harmonic transition-state theory on r2SCAN+rVV10//rev-vdW-DF2 predicts that the dissociation of adsorbed MoOF4 into adsorbed MoOF3 and F on CH3-precovered Mo(110) (7.1 CH3 per nm²) (1.12 nm² cell) (remark: the same calculation in rev-vdW-DF2 missed its lab check on clean surfaces' barriers; the barrier may be too high, as the path starts above the reactants' lowest state; the layer rearranges into a higher form than its reference, and a lower one may exist; any barrier to entering the layer is left out; may be too fast, as any rise to the separated fragments isn't counted) has a log10 of the reaction probability per collision from the gas (300 °C, if the layer doesn't block it) of 0.0.